{"compound": "SrNi2TeO6", "space_group": "R3, no. 146", "system": "neutral copper interstitial (Cu_i), 40-atom host supercell", "method": "HSE06 hybrid DFT", "remark": "doubtful", "calculated widest band gap in the vicinity of the Fermi level [eV]": 1.199}
{"compound": "Ba4SeTe3", "space_group": "Pmmm, no. 47", "system": "phosphorus substitutional on tellurium (P_Te) (site 2 of 2), sublattice concentration 1/12", "method": "HSE06 hybrid DFT", "remark": "doubtful", "calculated widest band gap in the vicinity of the Fermi level [eV]": 1.158}
{"compound": "antiperovskite Ca3SnO", "space_group": "Pm-3m, no. 221", "system": "selenium substitutional on oxygen (Se_O), sublattice concentration 1/7", "method": "HSE12", "calculated widest band gap in the vicinity of the Fermi level [eV]": 0.521, "calculated energy separation between the highest filled and lowest empty states [eV]": 0.521}
{"compound": "LaMnO3", "space_group": "Pnma", "system": "Cd substituting for Mn, 1 in 8", "observed": "undoped LaMnO3 (Pnma): band gap 1.1 eV (approximate value)", "method": "LC-ωPBE", "remark": "doubtful", "calculated widest band gap in the vicinity of the Fermi level [eV]": 6.712}